Compound, Symmetry, Case, Method, Remark, Result
"Mg in place of Cu at a Σ5 symmetric tilt grain boundary in FCC Cu (boundary plane (210), tilt axis [001])", -, "0.14 nm² of boundary per Mg atom, tensile test along the boundary normal at T = 0 K, in-plane lattice constants held fixed, 30-site bicrystal, shortest in-plane dimension 3.6 Å, boundary separation 12 Å", r²SCAN, not checked against measurements; usually a few % past an instability, "ideal strength in tension, taken as the highest normal stress 13.1 GPa"
tungsten carbide, "P-6m2, No. 187", "WC prototype, tensile loading in the [2-1-10] direction at fixed hydrostatic pressure P = 8 GPa, other stresses relaxed, stress and strain referenced to equilibrium at P", PBEsol, not checked against measurements, tensile σ_ideal (first true-stress peak) 69.2 GPa; engineering strain corresponding to the ideal tensile strength 22.5 %
yttrium oxide, "Ia-3, No. 206", "C-type structure, uniaxial tensile stress along [100]", HSE06 on r²SCAN geometries, the same calculation in r2SCAN missed its lab check; in r2SCAN an instability sets in before the peak, ideal tensile strength estimated at the r2SCAN peak strain 39.6 GPa
VAl3, I4/mmm, "D022 structure, in tension along [100], other stresses relaxed", RPBE, the same calculation in r2SCAN missed its lab check; in r2SCAN an instability sets in before the peak, tensile σ_ideal (first true-stress peak) 17.8 GPa
copper dialuminide, "I4/mcm, No. 140", "C16 crystal, stretched in the [100] direction, cell otherwise free to relax", PBEsol, the same calculation in r2SCAN missed its lab check, tensile σ_ideal (first true-stress peak) 11.9 GPa
TiN, Fm-3m, "ordered alloy with O on 1 of 8 N sites, neutral Ti8N7O cell of symmetry Fm-3m, in tension along [100], other stresses relaxed", RPBE, not checked against measurements; earlier instabilities weren't tested; the pure host has one before its peak, tensile σ_ideal (first true-stress peak) 24.3 GPa; engineering strain corresponding to the ideal tensile strength 12.5 %; ideal tensile strength change (σ_alloy − σ_host)/σ_host -8.0 %
Σ = 3 [1-10] symmetric tilt boundary on (111) in face-centered cubic Au, -, "elongated perpendicular to the interface at 0 K, in-plane lattice constrained, 12-site bicrystal, least width 2.9 Å, interfaces separated by 14 Å, 450 eV cutoff", r²SCAN, "not checked against measurements; a rearranged structure's, as it gave way in part first, so it may depend much on the loading steps; usually a few % past an instability", "ideal strength in tension, taken as the highest normal stress 11.7 GPa"
iridium oxide, "P42/mnm, No. 136", "rutile-type, [110] uniaxial tension, all other stress components relaxed", RPBE, the same calculation in r2SCAN missed its lab check; in r2SCAN an instability sets in before the peak, tensile σ_ideal (first true-stress peak) 28.3 GPa
molybdenum, "Im-3m, No. 229", "ordered alloy with Li substituting for 1 of 16 Mo atoms, uncharged Mo15Li ordered cell, symmetry Pm-3m, pulled along [100] under uniaxial stress", r²SCAN, not checked against measurements; earlier instabilities weren't tested, tensile σ_ideal (first true-stress peak) 27.2 GPa; engineering strain corresponding to the ideal tensile strength 13.9 %; ideal tensile strength change (σ_alloy − σ_host)/σ_host -13.9 %